Simulation summary

NbMnRh6 [P4/mmm] was studied in PBEsol+DMFT, where its max. long-lived d moment (PM state) equals 3.673 Bohr magnetons and its max. d-shell μ_inst equals 3.832 Bohr magnetons.
Within PBEsol+DMFT, the (1 1 0) surface of FeIr₅In₄ [P4/mmm] (d_slab = 8.5 Å) is found to have a max. long-lived d moment (PM state) of 2.699 Bohr magnetons and a max. d-shell μ_inst of 2.892 Bohr magnetons.